Computed values

surface reaction NH₃(ads) → NH₂(ads) + H(ads) on Ir(211) precovered with 1.6 ethylcyclopentadienyl groups per nm², slab cell with a surface area of 1.82 nm²
functional: r2SCAN+rVV10//rev-vdW-DF2
remark: not checked against measurements
ΔE_rxn (species adsorbed separately): -0.86 eV